Calculated properties

elementary reaction SiH2I2* → SiH2I* + I* on the Si-terminated (111) surface of C54-phase TiSi2 at a preadsorbed F coverage of 15.4 nm⁻², 1.36 nm² cell / harmonic transition-state theory on optB88-vdW//rev-vdW-DF2 (remark: the same calculation in rev-vdW-DF2 missed its lab check on clean surfaces' barriers; the layer has a lower arrangement that the search missed; the surface itself rearranges; counts from the reactant's rearranged layer; the top may be too high, as its layer is in a higher form than the reactant's; may include a further rebuilding of the surface) / log10 of the reaction probability per collision from the gas (300 °C, if the layer doesn't block it): -21.2